DFT results

## nickel monoxide (#166), neutral F interstitial, 28-atom cell
DFT (PBEsol) results
total spin moment per cell: 1.002 μ_B
maximum local spin moment: 1.282 μ_B